Mn2Cd3Te5 (I-4m2, tetragonal) was studied in r2SCAN+rVV10, where its conduction-band effective mass equals 0.27 mₑ.
Tl2CaF4 (I4/mmm) was studied in DFT-r2SCAN, where its conduction-band effective mass equals 0.56 mₑ.
Within r2SCAN+rVV10, C28H28Br2Cd2N4O10 (P-1, triclinic) is found to have a conduction-band effective mass of 8.50 mₑ.
AgC5O3NH4S (C2, monoclinic) was studied in r2SCAN+rVV10, where its conduction-band effective mass equals 4.50 mₑ.
Sn2SrRb2S4 (C2/m, monoclinic) was studied in r2SCAN+rVV10, where its conduction-band effective mass equals 0.42 mₑ.
C10H16ClN (P21) was studied in r2SCAN+rVV10, where its conduction-band effective mass equals 3.00 mₑ.
Within r2SCAN+rVV10, Ba2ThS6 (P42/nmc) is found to have a conduction-band effective mass of 0.51 mₑ.
Within DFT-r2SCAN, Nb2LaRbO7 (P4/mmm, tetragonal) is found to have a conduction-band effective mass of 0.58 mₑ.
Within r2SCAN+rVV10, C4H5ON2I (P-1, triclinic) is found to have a conduction-band effective mass of 1.70 mₑ.
ZrCu2Ca2S5 (C2/m, monoclinic) was studied in DFT-r2SCAN, where its conduction-band effective mass equals 0.50 mₑ.
Within r2SCAN+rVV10, C14H12N2S4 (P2_1/c, monoclinic) is found to have a conduction-band effective mass of 6.00 mₑ.
Li2TcBr6 (R-3) was studied in r2SCAN+rVV10, where its conduction-band effective mass equals 5.60 mₑ.
KCaAsS4 (P21/m) was studied in r2SCAN+rVV10, where its conduction-band effective mass equals 0.94 mₑ.
In2TeS2 (I41md) was studied in r2SCAN+rVV10, where its conduction-band effective mass equals 0.25 mₑ.
NaK2BO3 (C2, monoclinic) was studied in DFT-r2SCAN, where its conduction-band effective mass equals 0.55 mₑ.
Within r2SCAN+rVV10, C16H30Al2N2O2 (P-1) is found to have a conduction-band effective mass of 3.20 mₑ.
Within r2SCAN+rVV10, C24H12B2N4S4 (P-1) is found to have a conduction-band effective mass of 2.20 mₑ.
Within r2SCAN+rVV10, orthorhombic rhenium hexafluoride is found to have a conduction-band effective mass of 13.00 mₑ.
V2BiCs3O8 (P-3m1, trigonal) was studied in DFT-r2SCAN, where its conduction-band effective mass equals 6.70 mₑ.
α-TeO2 (P41212) was studied in DFT-r2SCAN, where its conduction-band effective mass equals 1.10 mₑ.
AgK2F5 (C2/c, monoclinic) was studied in DFT-r2SCAN, where its conduction-band effective mass equals 0.83 mₑ.
Within r2SCAN+rVV10, K3H2Br (P-3m1, trigonal) is found to have a conduction-band effective mass of 0.55 mₑ.
C12H11N3OS (P-1, triclinic) was studied in r2SCAN+rVV10, where its conduction-band effective mass equals 5.80 mₑ.
Cs2PbTa2O7 (Imm2) was studied in DFT-r2SCAN, where its conduction-band effective mass equals 0.85 mₑ.